Simulation summary

MgCdZn2S4 (Amm2)
functional: DFT (r2SCAN)
mean electron effective mass: 0.20 m_e

AlPS4 (I-4), +0.5% biaxial strain in the (001) plane
functional: hybrid DFT (HSE06)
calculated smallest direct gap: 3.828 eV